Computed values

With r2SCAN meta-GGA, we obtain for Zn2GeAs3 (Cc) a single-crystal elastic constant C11 of 111 GPa, a single-crystal elastic constant C12 of 49.0 GPa, a single-crystal elastic constant C13 of 44.2 GPa, a single-crystal elastic constant C22 of 112 GPa, a single-crystal elastic constant C23 of 42.5 GPa and a single-crystal elastic constant C33 of 112 GPa.
Calculations on AgCuSnTe₄Zn (I4̄, #82) with r2SCAN+rVV10 yield a single-crystal elastic constant C16 of 0.5 GPa.
With r2SCAN+rVV10, we obtain for Ni2SnTe3 (P-3m1) a single-crystal elastic constant C11 of 112 GPa, a single-crystal elastic constant C12 of 36.3 GPa, a single-crystal elastic constant C13 of 35.8 GPa, a single-crystal elastic constant C33 of 61.3 GPa, a single-crystal elastic constant C44 of 20.2 GPa and a single-crystal elastic constant C14 of 10.5 GPa.
With r2SCAN+rVV10, we obtain for AuLaSSe₂Sr (Cmcm, #63) a single-crystal elastic constant C44 of 16.1 GPa, a single-crystal elastic constant C55 of 28.7 GPa and a single-crystal elastic constant C66 of 33.7 GPa.
Calculations on HfIr₄Y₃ (P4/mmm, #123) with r2SCAN meta-GGA yield a single-crystal elastic constant C11 of 194 GPa, a single-crystal elastic constant C12 of 131 GPa, a single-crystal elastic constant C13 of 130 GPa, a single-crystal elastic constant C33 of 224 GPa, a single-crystal elastic constant C44 of 60.5 GPa and a single-crystal elastic constant C66 of 57.9 GPa.
Calculations on Ba₃In₂Sr₂ (R3̄m, #166) with r2SCAN meta-GGA yield a single-crystal elastic constant C11 of 32.0 GPa, a single-crystal elastic constant C12 of 16.9 GPa, a single-crystal elastic constant C13 of 10.2 GPa, a single-crystal elastic constant C33 of 32.4 GPa, a single-crystal elastic constant C44 of 11.4 GPa and a single-crystal elastic constant C14 of -0.2 GPa.
Calculations on MoBe22 (Fd-3m) with r2SCAN meta-GGA yield a single-crystal elastic constant C11 of 335 GPa, a single-crystal elastic constant C12 of 34.0 GPa and a single-crystal elastic constant C44 of 167 GPa.
With r2SCAN+rVV10, we obtain for C₆H₁₂N₂O₂S (P1̄, #2) a single-crystal elastic constant C45 of 0.0 GPa, a single-crystal elastic constant C46 of -0.7 GPa and a single-crystal elastic constant C56 of -0.6 GPa.
Calculations on FeGaY₄ (P1̄, #2) with r2SCAN meta-GGA yield a single-crystal elastic constant C24 of -2.2 GPa, a single-crystal elastic constant C25 of 4.1 GPa, a single-crystal elastic constant C26 of 0.0 GPa, a single-crystal elastic constant C34 of 6.0 GPa, a single-crystal elastic constant C35 of 3.5 GPa and a single-crystal elastic constant C36 of -9.3 GPa.
Calculations on CrNdOSe₂ (C2/m, #12) with r2SCAN meta-GGA yield a single-crystal elastic constant C46 of 0.5 GPa.
Calculations on yttrium dititanate (C2/m, #12) with r2SCAN meta-GGA yield a single-crystal elastic constant C11 of 189 GPa, a single-crystal elastic constant C12 of 113 GPa, a single-crystal elastic constant C13 of 109 GPa, a single-crystal elastic constant C22 of 160 GPa, a single-crystal elastic constant C23 of 101 GPa and a single-crystal elastic constant C33 of 179 GPa.
With r2SCAN+rVV10, we obtain for ClLaTe (P4/nmm, #129) a single-crystal elastic constant C11 of 95.5 GPa, a single-crystal elastic constant C12 of 48.8 GPa, a single-crystal elastic constant C13 of 41.2 GPa, a single-crystal elastic constant C33 of 109 GPa, a single-crystal elastic constant C44 of 28.9 GPa and a single-crystal elastic constant C66 of 45.2 GPa.
With r2SCAN meta-GGA, we obtain for Pt₁₁W₃ (Amm2, #38) a single-crystal elastic constant C11 of 476 GPa, a single-crystal elastic constant C12 of 199 GPa, a single-crystal elastic constant C13 of 218 GPa, a single-crystal elastic constant C22 of 485 GPa, a single-crystal elastic constant C23 of 220 GPa and a single-crystal elastic constant C33 of 454 GPa.
With r2SCAN+rVV10, we obtain for AlBaGaSe₄ (P4/nbm, #125) a single-crystal elastic constant C11 of 53.2 GPa, a single-crystal elastic constant C12 of 18.1 GPa, a single-crystal elastic constant C13 of 17.8 GPa, a single-crystal elastic constant C33 of 85.9 GPa, a single-crystal elastic constant C44 of 17.9 GPa and a single-crystal elastic constant C66 of 14.4 GPa.
With r2SCAN meta-GGA, we obtain for CuNi₄Sb (C2/m, #12) a single-crystal elastic constant C44 of 91.6 GPa, a single-crystal elastic constant C55 of 55.5 GPa, a single-crystal elastic constant C66 of 80.7 GPa, a single-crystal elastic constant C15 of 26.8 GPa, a single-crystal elastic constant C25 of 6.9 GPa and a single-crystal elastic constant C35 of -22.9 GPa.
Calculations on GeS₃Ta (Pnma, #62) with r2SCAN+rVV10 yield a single-crystal elastic constant C44 of 11.9 GPa, a single-crystal elastic constant C55 of 16.0 GPa and a single-crystal elastic constant C66 of 11.0 GPa.
Calculations on calcium indium sulfide (Imma, #74) with r2SCAN meta-GGA yield a single-crystal elastic constant C11 of 101 GPa, a single-crystal elastic constant C12 of 39.3 GPa, a single-crystal elastic constant C13 of 55.2 GPa, a single-crystal elastic constant C22 of 111 GPa, a single-crystal elastic constant C23 of 60.0 GPa and a single-crystal elastic constant C33 of 87.4 GPa.
With r2SCAN+rVV10, we obtain for C20H22CdN8O6 (P-1) a single-crystal elastic constant C24 of -4.6 GPa, a single-crystal elastic constant C25 of -2.3 GPa, a single-crystal elastic constant C26 of 0.7 GPa, a single-crystal elastic constant C34 of -4.1 GPa, a single-crystal elastic constant C35 of 4.1 GPa and a single-crystal elastic constant C36 of 0.2 GPa.
With r2SCAN meta-GGA, we obtain for AgAuLa₄N (Cmcm, #63) a single-crystal elastic constant C44 of 13.2 GPa, a single-crystal elastic constant C55 of 29.4 GPa and a single-crystal elastic constant C66 of 14.2 GPa.
With r2SCAN meta-GGA, we obtain for strontium orthoplumbate (Pbam, #55) a single-crystal elastic constant C11 of 196 GPa, a single-crystal elastic constant C12 of 76.2 GPa, a single-crystal elastic constant C13 of 55.1 GPa, a single-crystal elastic constant C22 of 142 GPa, a single-crystal elastic constant C23 of 78.1 GPa and a single-crystal elastic constant C33 of 183 GPa.
With r2SCAN+rVV10, we obtain for AgCrTe₄ (P2/m, #10) a single-crystal elastic constant C44 of 19.2 GPa, a single-crystal elastic constant C55 of 26.5 GPa, a single-crystal elastic constant C66 of 23.3 GPa, a single-crystal elastic constant C15 of 4.1 GPa, a single-crystal elastic constant C25 of -16.8 GPa and a single-crystal elastic constant C35 of 4.0 GPa.
Calculations on Cr₂CuO₅ (C2/c, #15) with r2SCAN+U yield a single-crystal elastic constant C44 of 86.8 GPa, a single-crystal elastic constant C55 of 86.4 GPa, a single-crystal elastic constant C66 of 81.0 GPa, a single-crystal elastic constant C15 of -12.4 GPa, a single-crystal elastic constant C25 of -12.2 GPa and a single-crystal elastic constant C35 of -25.5 GPa.
Calculations on C12H8FeN2 (P21/m) with r2SCAN+rVV10 yield a single-crystal elastic constant C11 of 21.6 GPa, a single-crystal elastic constant C12 of 9.9 GPa, a single-crystal elastic constant C13 of 6.5 GPa, a single-crystal elastic constant C22 of 21.9 GPa, a single-crystal elastic constant C23 of 8.1 GPa and a single-crystal elastic constant C33 of 25.9 GPa.
Calculations on NSbZr₃ (Cmcm, #63) with r2SCAN meta-GGA yield a single-crystal elastic constant C44 of 67.3 GPa, a single-crystal elastic constant C55 of 92.9 GPa and a single-crystal elastic constant C66 of 110 GPa.